DFT results

Task: estimate the r2SCAN meta-GGA result for tetragonal Mg₂ZrPt₃ (P4/mmm).
Answer: V/N 16.4 Å^3/atom

Q: What does DFT-LDA give for rhombohedral HgGaAsS (R3m) (remark: without LO-TO splitting)?
A: The highest phonon wavenumber at q = 0 (without LO–TO splitting) is 327 cm⁻¹.

Q: What does r2SCAN meta-GGA give for orthorhombic SrZnInSi₂ (Imm2)?
A: The calculated energy gap is 0.00 eV.

Task: estimate the r2SCAN meta-GGA result for Au2AgAl (P4/mmm).
Answer: V/N 16.7 Å^3/atom

Task: estimate the r2SCAN meta-GGA result for tetragonal BaFe₂C₂ (I4/mmm) (+1.5% biaxial strain parallel to (001)) (remark: without LO-TO splitting).
Answer: highest phonon wavenumber at q = 0 (without LO–TO splitting) 591 cm⁻¹

Task: estimate the DFT (PBEsol) result for rhombohedral ordered GaP₀.₅Sb₀.₅ (R3m) ((0001) biaxial strain, ε∥ = +2.4%, ε⊥ = 0).
Answer: lowest zone-center optical phonon frequency (negative if imaginary) 39.72 cm⁻¹

Task: estimate the rigid-ion Morse (force field) result for orthorhombic ordered Sn₀.₅Ge₀.₅O₂ (Pmmm) (remark: without LO-TO splitting).
Answer: highest phonon wavenumber at q = 0 (without LO–TO splitting) 940 cm⁻¹

Q: What does HSE06+D3(BJ) give for triclinic tungsten thiotetrachloride (P1̄) (P = 1.5 GPa)?
A: The calculated smallest direct gap is 2.634 eV.

Task: estimate the HISS+SOC result for trigonal TaPt₂S₂Se₄ (P3m1).
Answer: average DOS within approximately ±0.2 eV of the Fermi level 0.205 states/eV per atom

Task: estimate the r2SCAN meta-GGA result for orthorhombic TiIr₅ (Cmmm).
Answer: average DOS within approximately ±0.2 eV of the Fermi level 0.773 states/eV per atom

Q: What does HSE06 hybrid DFT give for hexagonal La₃CuAl₃Ge₂ (P6̄2m)?
A: The V/N is 22.6 Å^3/atom.

Q: What does DFT-LDA give for Ca3SeC3 (P-6m2)?
A: The formation energy is -0.62 eV/atom.

Q: What does DFT-LDA give for tetragonal TaIr (P4/mmm) (uniaxial [100] strain of +1.5%) (remark: without LO-TO splitting)?
A: The highest phonon wavenumber at q = 0 (without LO–TO splitting) is 184 cm⁻¹.

Task: estimate the DFT (PBEsol) result for tetragonal LaRuSi₃ (I4mm).
Answer: lowest zone-center optical phonon frequency (negative if imaginary) 138.5 cm⁻¹

Q: What does HSE06 hybrid DFT give for Nb3Ti3Ge2Si (P-62m)?
A: The formation energy is -0.72 eV/atom.

Task: estimate the DFT (PBEsol) result for monoclinic TiTa₃ (C2/m).
Answer: V/N 17.3 Å^3/atom